Simulation summary

reaction Ir(MeCp)(chd)* → Ir(cyclo[CH2CHCHCHCHCH])(MeCp)* + H* on Ir(211), chd: 1,3-cyclohexadiene by rev-vdW-DF2 (remark: DFT didn't follow the whole path) => C–H distance in the transition state, breaking bond 1.11 angstrom, imaginary frequency of the transition state (magnitude, rigid slab) 71 cm⁻¹, net Bader charge on the adsorbate in the activated complex -0.19 e, ΔE_ZPE‡ for the forward reaction -0.03 eV
hydroxylated (-111) face of monoclinic-phase HfO2 bearing 2.3 terminal and 2.3 bridging OH groups per square nanometer, intact adsorbed hexafluorobutadiene, adsorbed at a surface density of 0.76 × 10¹⁴ per cm² by r²SCAN on r²SCAN+rVV10 geometries (remark: a bond of the surface opens) => ΔE_vac (adsorbate-covered minus adsorbate-free surface) 0.60 eV
TiN(100) (clean surface), reaction [CH3O]* + HfCl4 → Cl* + [CH3O]HfCl3 at a full inhibitor layer of trimethoxy(propyl)silane (bound by Si(nPr)(OMe)3 → SiC5H13O2* + CH3O*; 1.7 per nm²), 1.78 nm² periodic slab model by optB88-vdW//r²SCAN+rVV10 (remark: not checked against measurements; from a constrained structure, not a true saddle; the top may be a constrained point on the way into the layer) => ΔE‡ relative to the separated reactants -0.46 eV
polar orthorhombic (Pca21) Hf0.5Zr0.5O2 with Co on 6.25% of the cation sites and compensating vacancies on 3.12% of the O sites, stress-free, one quasi-random Hf15Zr15Co2O62 cell, lowest unconstrained path found for polarization reversal in 32 formula units by r²SCAN+rVV10 (remark: not checked against measurements) => ΔEsw (switching barrier) 25.5 meV per formula unit